When Si migration along the Si¹⁺–O–Si⁴⁺ path at the Si(110)/SiO2 interface (model A, across 28, ∠Si–O–Si = 150°) is calculated with HSE06 (CP2K, on relaxed structures, auxiliary basis: admm-tz2p), the migration barrier is 2.52 eV.
We ran HSE06 on phosphorus diffusion via Si⁰–Si²⁺–O in Si(111)/SiO2 interface model A (entry 8, d(Si–Si) = 2.41 Å, ∠Si–O–Si = 130°) and found that its energy change in the hop is 1.15 eV.
We ran r2SCAN (VASP, free layers: 2, k points: 12, layers: 4) on O* on strained Zr(0001) (ε = +2%) and found that its O adsorption energy at 1/4 ML is -6.38 eV and its upright O vibration at 1/4 ML is 421 cm⁻¹.
We ran HSE06 on the Si¹⁺–Si¹⁺–O diffusion step of N at the model B Si(111)/SiO2 interface (entry 25, r(Si–Si) = 2.36 Å, θ(Si–O–Si) = 134°) and found that its formation energy relative to the atom in crystalline Si is -2.06 eV, its energy change in the hop is 4.44 eV and its migration barrier is 5.60 eV.
When the Al-for-Si substitution at plane 4, site 1 (4-fold coordinated by Si) in a-Co0.50Si0.50-on-Si contact sample 1 is calculated with a tunnelling model on HSE06 with spin–orbit coupling, the log10 of the contact resistivity in Ω cm² is -9.34.
We ran PET-MAD (a learned potential) on a Σ3(112) Mo GB with S inserted in cavity 1 and found that its segregation energy per defect is -1.23 eV, its boundary energy is -1.03 J/m² and its excess volume is 1.06 Å.
We ran BEEF-vdW (VASP) on the osmium (0001) surface with adsorbed O from an O2 exposure of 7 × 10⁻⁶ Torr·s at 400 K and found that its adsorption energy of the last O atoms is -1.65 eV and its mean O adsorption energy is -2.12 eV.
When Ge migration along the O-Si⁴⁺-O path at the Si(110)/SiO2 interface (model D, around site 28, Si-O-Si angles 158° and 135°) is calculated with r2SCAN (CP2K, relaxed, arrangements: 3), the energy change in the hop is -0.720 eV.
When the second variant of the Σ27(552) boundary in molybdenum is calculated with r2SCAN (our DFT code, on a learned potential's structure, mesh ang: 45), the boundary energy is 2.413 J/m².
We ran the mean of r2SCAN and BEEF-vdW on O/Rh(1 ML)/Ru(0001) (100 L O2 dosed at 300 K) and found that its adsorption energy of the last O atoms is -1.68 eV and its mean O adsorption energy is -1.76 eV.
When a Σ17(410) grain boundary in Cu with C for its tight atom is calculated with LDA (CP2K, on a learned potential's structure, mesh ang: 28, transmission mesh ang: 130), the specific resistance is 0.498 fΩ m².
When Se-doped a-Ti0.50(Si,Ge)0.50/Si0.5Ge0.5 contact sample 13 (dopant on Si site 2, plane 5, coordination: 1 Ge + 3 Si) is calculated with HSE06 with spin–orbit coupling, the segregation energy from the bulk is -0.62 eV and the shift of the electron barrier is -0.770 eV.
We ran HSE06 (VASP, unrelaxed) on Se for Si in the film (site 6, with 7 Ti and 2 Si as neighbours) at a contact of amorphous Ti0.50Si0.50 on Si, wide sample 3 and found that its segregation energy from the bulk is -1.42 eV and its shift of the electron barrier is -0.001 eV.
When the In-for-Si substitution at plane 3, site 1 (4-fold coordinated by Si) in a-Ti0.50Si0.50-on-Si contact sample 11 is calculated with r2SCAN (VASP, unrelaxed, k points: 4, spin orbit: False), the segregation energy from the bulk is -0.58 eV and the shift of the electron barrier is 0.219 eV.
When oxygen adsorbed on -1%-strained Pt(111) with a subsurface Cu layer is calculated with the mean of r2SCAN and BEEF-vdW, the O adsorption energy at 1/4 ML is -0.68 eV, the O adsorption energy from 1/4 to 1/2 ML is -0.1 eV and the energy of swapping the top two layers under oxygen is -0.14 eV/atom.
When a Σ = 3 (112) boundary in elemental copper is calculated with r2SCAN (CP2K, on a learned potential's structure, mesh ang: 28, transmission mesh ang: 130), the specific resistance is 0.105 fΩ m².